Simulation summary

| Formula | Space group | System | Functional | Remark | Ionization energy [eV] | experimental value |
|---|---|---|---|---|---|---|
| orthorhombic GeSc2SeTe3(010) surface | Imm2 | 5.7 Å film | r²SCAN | - | 4.5 | - |
| monoclinic SnPtSe4 | P2_1/m | sheet, 2 layers | LDA | - | 5.7 | - |
| orthorhombic SiMoN2H4 | Amm2 | sheet, 2 layers | LDA | - | 6.4 | - |
| FePTe3 | - | sheet | HSEsol | - | 5.8 | - |
| α-cristobalite SiO2 | P41212 | (001) surface, 5.3 Å film | HSE | - | 9.3 | SiO2 (amorphous): ionisation energy = 9.4 eV |
| rhombohedral ordered Ga0.4Al0.6As0.2Sb0.8(11-20) surface | R3m | 8.6 Å film | PBEsol+D3 | - | 4.7 | - |
| InS (indium monosulfide) | - | P_S center in a sheet, 5.56% P | GGA-PBEsol | - | 6.1 | - |
| HgMg3S3Se | P3m1 | (11-20) surface, 4.1 Å film | GGA-PBE | - | 6.1 | - |
| YAl3N4 | P3m1 | (11-20) surface, 6.5 Å film | GGA-PBE | - | 4.6 | - |
| monoclinic SrSO3 (strontium sulfite) | P2_1/m | (010) face, 13.1 Å film | r²SCAN | - | 6.0 | - |
| tetragonal PbSnTe2(110) surface | P4/mmm | 12.7 Å film | HSE | - | 4.5 | - |
| trigonal Ga2AlBAs4(11-20) surface | P3m1 | 7.7 Å film | r²SCAN | - | 5.4 | - |
| monoclinic In3Se2S | Cm | sheet, 2 layers | HSE06@PBE | - | 6.2 | - |
| BaSnS2 | - | (010) film, about 12 Å thick | TPSS | - | 3.7 | - |
| orthorhombic YSc2N3(010) surface | Immm | 9.3 Å film | GGA-PBEsol | - | 3.4 | - |
| trigonal CuInP2Se6 (copper indium selenophosphate) | P-31c | sheet, 1 layer | PBE+D3 | - | 5.0 | - |
| hexagonal ordered InSe0.5S0.5 | P6_3mc | sheet, 3 layers | HSE06@PBE | doubtful | 5.9 | - |
| In3Ga2As5 | Cm | (010) surface, 4.2 Å film | GGA-PBE | - | 5.1 | - |
| VReS4 | - | sheet | GGA-PBEsol | - | 5.7 | - |
| SiSn | F-43m | (110) surface, 10.6 Å film, hydrogen-capped | GGA-PBEsol | - | 4.5 | - |
| trigonal ordered Al0.5Ga0.5N(11-20) surface | P3m1 | 7.9 Å film | GGA-PBEsol | - | 5.7 | - |
| BaCl2 | - | (10-10) film, about 14 Å thick | HSE06@PBE | - | 7.8 | - |
| MgCdZn2O4 | P3m1 | (11-20) surface, 8.3 Å film | GGA-PBEsol | - | 5.6 | - |
| rhombohedral Li2ZrMoO6(11-20) surface | R-3 | 5.1 Å film | LDA | - | 7.3 | - |
| KAlF4 | - | (100) film, about 7 Å thick (on the ordered crystal's own axes) | r²SCAN | - | 9.5 | - |
| trigonal MgHgZnTe3(11-20) surface | P3m1 | 6.7 Å film | GGA-PBEsol | - | 5.3 | - |
| ilmenite-type MgGeO3 | R-3 | (0001) surface, 13.8 Å film | HSEsol | - | 7.1 | - |
| Zn3S2Se | Imm2 | (100) surface, 7.7 Å film | PBE+D4 | - | 5.9 | - |
| CdZnTe2 | P3m1 | (11-20) surface, 11.0 Å film | GGA-PBEsol | - | 5.3 | - |
| ordered GeS0.5Se0.5 | - | sheet | GGA-PBE | - | 4.7 | - |
| rhombohedral ScAlO3 (scandium aluminate) | R3c | (11-20) face, 10.2 Å film | GGA-PBE | - | 6.6 | - |
| Bi2InSbTe6 | - | neutral Te vacancy (next to 1 Bi and 2 Sb) in a sheet, 20-atom cell | LAK | doubtful | 4.6 | - |